Simulation summary

Q: What does r2SCAN + SOC give for conduction-band electrons in GeN4SiZn2 (I-4)?
A: The highest power factor normalised by the relaxation time at 300 K is 2.1 ×10¹⁰ W/(m K² s), the highest power factor normalised by the relaxation time at 600 K is 5.8 ×10¹⁰ W/(m K² s) and the highest power factor normalised by the relaxation time at 900 K is 10 ×10¹⁰ W/(m K² s).